Calculated properties

| crystal | space group | system | functional | remark | surface energy [J/m²] |
|---|---|---|---|---|---|
| tetragonal NbTi | I4/mmm | (110) surface plane, 14.7 Å slab | PET-OMAD-S (machine-learned potential) | - | 1.97 |
| tetragonal CoCu₃Sc₄ | P4/mmm | (110) surface plane, 11.2 Å slab | r²SCAN | doubtful | 1.50 |
| trigonal ordered AlP₀.₂₅As₀.₇₅ | P3m1 | (11-20) surface plane, 4.0 Å slab | WC | doubtful: it includes the strain energy of another functional's geometry | 0.67 |
| tetragonal CrTi₂Zn | P4/mmm | (110) surface plane, 8.7 Å slab | HSE | doubtful: it includes the strain energy of another functional's geometry | 2.39 |
| KZnSb | P-6m2 | (11-20) surface, 4.5 Å film | PET-OMat-S (machine-learned potential) | - | 0.33 |
| RuPS | P21/c | (001) surface, 5.4 Å film | GGA-PBEsol | - | 1.12 |
| monoclinic Mo₈TaW₂ | C2/m | (001) surface plane, 17.8 Å slab | r²SCAN | - | 3.50 |
| hexagonal Rh₃Ta | P6₃/mmc | (0001) surface plane, 8.8 Å slab | HSE | doubtful: it includes the strain energy of another functional's geometry | 2.64 |
| cubic AlIrMnNb | F-43m | (110) surface plane, 4.3 Å slab | HSE | doubtful: it includes the strain energy of another functional's geometry | 1.72 |
| tetragonal O₄TiV | I4₁md | (100) surface plane, 9.7 Å slab | GGA-PBEsol | - | 0.60 |
| trigonal C₂Hf₂NZr | P-3m1 | (10-10) surface plane, 11.3 Å slab | GGA-PBEsol | - | 4.07 |
| tetragonal Ge₂ScY₂ | P4/mbm | (100) surface plane, 3.6 Å slab | r²SCAN+SOC | doubtful: it includes the strain energy of another functional's geometry | 1.61 |